When calcium on the barium site in double perovskite Ba₂InTaO₆ (12.5% Ca) is calculated with r2SCAN+rVV10, the calculated largest energy gap near the Fermi level is 4.712 eV and the calculated ε(lowest unoccupied) − ε(highest occupied) is 4.712 eV.
We ran PBEsol on a neutral native calcium interstitial in Ca₉In₄N [P1̄] (28-atom cell) and found that its DOS near EF (about ±0.4 eV) is 0.732 states/eV per atom.
We ran PBEsol on the neutral carbon interstitial in Ga₅AlSn [P4/mmm] (28-atom cell) and found that its DOS near EF (about ±0.4 eV) is 0.428 states/eV per atom.
When a nanosheet of InSbSe [Pm] (4 layers) is calculated with GAM (remark: doubtful: the gap is so narrow that the bands may be crossed or inverted), the calculated bandgap is 0.12 eV.
We ran HSEsol on the (11-20) surface of BaAgBi [P63/mmc] (4.9 Å film) and found that its ionization potential (IP) is 3.96 eV.
We ran r2SCAN on the (10-10) surface of Sr3PdSn3Bi2 [P-62m] (21.2 Å film) and found that its surface formation energy is 0.38 J m⁻².
We ran PBEsol on CaTi₂Ir₃(1 0 1) [P4/mmm] (8.7 Å film) and found that its DOS near EF (about ±0.2 eV) is 0.614 states/eV per atom.
When the (11-20) surface of MgBiO3 [R-3] (8.4 Å film) is calculated with HISS+SOC, the CBM depth below vacuum is 4.50 eV.
When a neutral Co vacancy (site 3 of 3) in Hf3FeCo2 [P-3m1] (36-atom cell) is calculated with r2SCAN+rVV10, the DOS near EF (about ±0.4 eV) is 0.475 states/eV per atom, the spin polarisation of the electronic states near the Fermi level is 41.07 %, the net spin magnetic moment per cell is 10.68 Bohr magnetons and the highest spin magnetic moment among all atomic sites is 1.296 Bohr magnetons.
We ran PET-OMat-S (machine-learned potential) on nickel on the silver site (next to 6 Al and 3 Y) in YAgAl [P31m] (1 in 9) and found that its substitutional energy is -0.57 eV.
We ran HSE06 on RbAgS₃ [C2/c] and found that its CBM effective mass is 0.55 mₑ.
When a (0001) film of Sc3Zr (about 8 Å thick, with Hf for the outermost Sc) is calculated with PBEsol, the mean nearest-neighbour distance is 3.050 Å, the distance between the outermost atomic planes is 4.823 Å and the first-neighbor distance from a substitutional site to the film's host atoms is 3.047 Å.
We ran PBEsol+DMFT on Pd₃AuSb₈(0001) [R3̄] (11.3 Å film) and found that its maximum long-time d-shell magnetic moment in the paramagnetic phase is 0.026 Bohr magnetons, its largest equal-time local magnetic moment of any d shell is 0.751 Bohr magnetons and its effective mass enhancement is 1.009.
When V₄Al₃(1 0 0) [I4/mmm] (7.8 Å film) is calculated with HISS, the calculated bandgap is 0.00 eV.
We ran r2SCAN+rVV10 on the (110) surface of Ru2CoNi2Al5 [P4mm] (4.2 Å film) and found that its DOS near EF (about ±0.2 eV) is 0.797 states/eV per atom.
We ran r2SCAN on the (001) surface of IrAl3 [Cmcm] (8.4 Å film) and found that its DOS near EF (about ±0.2 eV) is 0.365 states/eV per atom.
We ran r2SCAN on the (001) surface of TaRh2 [Pnma] (4.1 Å film) and found that its DOS near EF (about ±0.2 eV) is 0.630 states/eV per atom.
When the neutral silicon vacancy (site 7 of 8) in SnSi₈C [Cm] (30-atom cell) is calculated with r2SCAN, the avg. 1NN radial relaxation around the defect (+ outward, − inward) is -0.594 Å and the maximum atomic displacement in the host lattice is 2.103 Å.
We ran r2SCAN on Ru₂Co₂NiSi₁₀(1 1 0) [C2/m] (9.1 Å film) and found that its DOS near EF (about ±0.2 eV) is 0.367 states/eV per atom.
We ran r2SCAN on a neutral C vacancy (site 1 of 3) in Zr8C4O [P-4m2] (26-atom cell) and found that its avg. 1NN radial relaxation around the defect (+ outward, − inward) is 0.070 Å and its maximum atomic displacement in the host lattice is 0.100 Å.
We ran HSE06 on Y₄N₂S₂Se(0 1 0) [C2/m] (5.7 Å film) and found that its CBM depth below vacuum is 2.78 eV.
When tin on the germanium site (site 8 of 8) in Ge₈SSe₂Te₅ [Pm] (1 in 16) is calculated with HSE06, the calculated largest energy gap near the Fermi level is 0.536 eV and the calculated ε(lowest unoccupied) − ε(highest occupied) is 0.536 eV.
We ran SevenNet-0 (machine-learned potential) on TaPd [P4/mmm] and found that its ΔEf is -0.24 eV/atom.
When neutral platinum on the tellurium site in PtSTe [C2/m] (36-atom cell, from the pure elements) is calculated with r2SCAN+rVV10, the E_form is 1.35 eV.